Simulation summary

## TiTaGe2Sb2(100) surface (P4mm), top layer TiGeSb, then TaGeSb
DFT-r2SCAN results
workfunction: 4.25 eV

## YBiO4 (yttrium bismuth oxide) (P2/c), (001) face, top layer a half-occupied layer of O, then a half-occupied layer of O, O and YBi, from the bulk band edges
DFT-HSE06 results
conduction band minimum below the vacuum level: 6.57 eV

## PdTiO4 (palladium titanium oxide) (I41md), F substitutional on O (FO), Wyckoff position 8b at (0, 0.3, 0.5)
r²SCAN with HSE06 band edges results
remark: further charges may be stable
number of unpaired electrons (q = +1): 0.00
number of unpaired electrons (q = 0): 1

## Cd3BeS4 (cadmium beryllium sulfide) (P-43m), Al substitutional on Be (AlBe)
DFT-HSE06 results
(+1/0) donor level above the valence band: 2.72 eV
(+1/0) donor level below the conduction band: 0.04 eV

## SrGa2Ge2O8 (P21/c), Al substitutional on Ge (AlGe), 4e (0.06, 0.08, 0.74)
r²SCAN with HSE06 band edges results
remark: further charges may be stable
ZPL energy for electron capture by the 0 charge state: 3.10 eV
lattice relaxation energy for electron capture by the 0 charge state: 1.27 eV
mean phonon energy ħω for electron capture at q = 0: 60 meV
lower bound on the electron–phonon coupling strength (Huang–Rhys S) for electron capture at defect charge 0: 21.2
classical energy barrier to non-radiative electron capture by the defect in charge state 0: 0.66 eV
photoluminescence peak energy for radiative recombination of a conduction-band electron with the defect in charge state 0: 1.83 eV

## tetragonal LaVO4(100) surface (I41/amd), top layer O, then LaVO2, from the bulk band edges
DFT-HSE06 results
conduction band minimum below the vacuum level: 3.74 eV

## tavorite Fe(SO4)F(10-1) surface (C2/c), top layer O, then FeSO2F, from the bulk band edges
r²SCAN+U results
E_vac − E_VBM: 8.93 eV

## Sr2Mn3Sb2O2 (I4/mmm)
DFT-r2SCAN results
total magnetic moment per atom: 0.00 μB/atom

## NbP (I41md), dilute Al solute
DFT-r2SCAN results
remark: it replaces Nb
ΔH_soln (at solute saturation): 2.30 eV
volume change ΔV: 0.4 Å³ per solute atom

## Ni2Si0.5Ge0.5O4 (Fd-3m), statistically disordered mixed crystal
DFT-HSE06 results
computed energy band gap: 4.43 eV

## CdSiAsP (Cc), As vacancy
DD-RSH-CAM results
(0/-1) acceptor level above the valence band: 0.76 eV
(0/-1) acceptor level below the conduction band: 1.08 eV

## Hg0.743Zn0.257Se (F-43m), random alloy
DFT-HSE06 results
computed energy band gap: 0.39 eV

## BaCa2Te3 (barium calcium telluride) (P-3m1), (10-10) face, top layer Ca (out of CaTe), then Te (out of CaTe) and BaTe, from the bulk band edges
DFT-HSE06 results
conduction band minimum below the vacuum level: 1.50 eV

## HoHSe(0001) surface (P-6m2), top layer a half-occupied layer of Se, then HoH, from the bulk band edges
DFT-r2SCAN results
remark: 4f levels left out
E_vac − E_VBM: 6.26 eV

## Ga8SbAs7 (F-43m), Sb vacancy (VSb), in the growth environment that most promotes this defect
r²SCAN with HSE06 band edges results
defect formation energy ΔH_D,q (q = +3, E_F = E_V): 2.21 eV
defect formation energy ΔH_D,q (q = +2, E_F = E_V): 2.15 eV
defect formation energy ΔH_D,q (q = +1, E_F = E_V): 1.85 eV
defect formation energy ΔH_D,q (q = 0, E_F = E_V): 2.75 eV

## CaSb2 (P21/m), (001) surface, ending in Sb over Ca
r²SCAN+rVV10 results
workfunction: 3.15 eV

## h-BN, interstitial N (N(i))
r²SCAN+rVV10 with HSE06 band edges results
(+1/0) donor level above the valence band: 0.59 eV
(+1/0) donor level below the conduction band: 4.93 eV
(0/-1) acceptor level above the valence band: 2.11 eV
(0/-1) acceptor level below the conduction band: 3.41 eV
(-1/-3) transition level above the valence band: 3.58 eV
(-1/-3) transition level below the conduction band: 1.94 eV

## NiMnSe2 (nickel manganese selenide) (P-3m1), (10-12) face, top layer Se, then NiMn
DFT-r2SCAN results
workfunction: 4.92 eV

## Mg2CdO3 (magnesium cadmium oxide) (P-3m1), interstitial Mg (Mg(i))
r²SCAN with HSE06 band edges results
remark: further charges may be stable
number of unpaired electrons (q = +2): 0.00
number of unpaired electrons (q = +1): 1
number of unpaired electrons (q = 0): 0.00

## Rb4Mg3H10 (rubidium magnesium hydride) (Cmce), (110) face, top layer H, then Mg, from the bulk band edges
DFT-r2SCAN results
E_vac − E_VBM: 4.55 eV

## Na4CdP2 (sodium cadmium phosphide) (R-3m), (10-11) face, top layer Na, then Na and P, from the bulk band edges
r²SCAN+rVV10 results
E_vac − E_VBM: 2.93 eV

## alpha-As2Te3 (C2/m), Ni substitutional on As (NiAs), atomic position 4i: 0.29, 0, 0.86
r²SCAN+rVV10 with HSE06 band edges results
number of unpaired electrons (q = +1): 0.00
number of unpaired electrons (q = 0): 1
number of unpaired electrons (q = -1): 2

## Mg0.75Zn0.25TiO3 (R-3), statistically disordered mixed crystal
DFT-r2SCAN results
ΔH_f: -3.10 eV/atom

## Ba2BiO4 (barium bismuth oxide) (P1)
r²SCAN with HSE06 band edges results
p-type pinning energy E_pin(p) − E_VBM: -0.48 eV
n-type doping limit (E_CBM − E_F): 0.04 eV

## Bi4Ta2O11 (bismuth tantalum oxide) (P-1), self-localized electron
DFT-r2SCAN results
E_trap: 0.51 eV
energy level below the conduction band minimum: 1.62 eV
lattice distortion energy: 1.11 eV

## LaFeSi2 (lanthanum iron silicide) (Cmcm), (010) face, top layer a half-occupied layer of La, then Si
DFT-r2SCAN results
average surface energy of the two slab faces: 1.36 J m-2
tensile surface stress averaged over both faces and all in-plane directions: 1.2 N/m

## LaPuO2Br2 (P4mm)
r²SCAN+rVV10 results
magnetic polarization J: 0.47 T

## C16H8F4N2S2 (P21/c), self-localized electron
r²SCAN+rVV10 results
E_trap: 0.16 eV
energy level below the conduction band minimum: 0.50 eV
lattice distortion energy: 0.34 eV

## KGaH4 (potassium gallium hydride) (Pnma), Ba substitutional on K (BaK)
r²SCAN with HSE06 band edges results
zero-phonon line for hole capture in charge state -1: 4.70 eV
structural relaxation energy after a defect of charge -1 captures a hole: 1.51 eV
average phonon energy ⟨ħω⟩ for hole trapping at a defect of charge -1: 65 meV
classical hole capture barrier from the configuration coordinate diagram (initial charge -1): 1.69 eV
PL peak position for radiative hole capture by the -1 charge state: 3.19 eV
emission FWHM at 300 K for hole capture in charge state -1: 0.80 eV

## Sr2TbAlSe5 (strontium terbium aluminum selenide) (Cmc21), Li substitutional on Sr (LiSr), 4a site (0, 0.12, 0), most favorable growth conditions for the defect
r²SCAN+rVV10 with HSE06 band edges results
defect formation energy ΔH_D,q (q = +1, E_F = E_V): 1.29 eV
defect formation energy ΔH_D,q (q = 0, E_F = E_V): 1.31 eV
defect formation energy ΔH_D,q (q = -1, E_F = E_V): 1.80 eV

## Ga5As3S3 (Pmm2), N substitutional on S (NS), 2h site at (0.5, 0.34, 0.27), under the most favorable growth conditions for the defect
r²SCAN with HSE06 band edges results
remark: further charges may be stable
formation energy ΔE_f with the Fermi level at the center of the bandgap: 1.84 eV

## chalcopyrite AgGaSe2(102) surface, top layer Se, then Ag2Ga2Se2, from the bulk band edges
DFT-r2SCAN results
E_vac − E_VBM: 5.66 eV